Computed values

Calculations on a Zn atom (neighbours O at 1.87, 1.91, 1.98 and 2.04 Å; nearest metal Zn at 2.83 Å) in InGaZnO4 in the amorphous phase (defect-free, quenched sample 7) with DFT-r2SCAN (remark: not checked against measurements; a learned potential made the glass) yield a Zn 1s binding energy shift in the initial-state approximation, relative to the Zn mean in the pristine film of -0.20 eV.